{"formula": "BaAlGaTe4", "sg": "P-42m", "xc": "MACE-MPA-0 (machine-learned potential)", "E_form [eV atom⁻¹]": -0.88}